Simulation summary

According to r2SCAN, La2Mn2O3Te2 in Immm has an electron band mass of 0.69 m_0.
According to PET-MAD-S 1.6 (machine-learned potential), Zr2Ag3 in P4/nmm (+2% biaxial strain in the (100) plane) has a minimum optical phonon frequency ω$_{min}$ at the Γ point (imaginary modes negative) of 50.14 cm-1.
At the r2SCAN level, wurtzite AlP in P63mc (+1.6% biaxial strain in the (0001) plane) shows a minimum optical phonon frequency ω$_{min}$ at the Γ point (imaginary modes negative) of 113.5 cm-1, a mean phonon thermal conductivity κ$_{ph}$ at a temperature of 300 K of 91.11 W/(m K), a κ$_{lat}$ ⊥ c at 300 K of 93.69 W/(m K), a c-axis lattice thermal conductivity at 300 K of 85.93 W/(m K) and an orientation-averaged phonon thermal conductivity at 300 K for isotopically pure material of 91.11 W/(m K). In the lab, unstrained AlP (F-43m) shows a thermal conductivity of 0.9 W/(cm K), or 90 W/(m K) (300 K). In the lab, unstrained AlP (cubic, F-43m) shows a thermal conductivity of 92 W/(m K). In the lab, unstrained AlP (zincblende, F-43m) shows a thermal conductivity of 0.9 W/(cm K).
According to r2SCAN, CdZn4S3Se2 in R3m (on the lattice of MgZn4S3Se2) (remark: without LO-TO splitting) has a highest optical phonon frequency at Γ of 347 cm-1.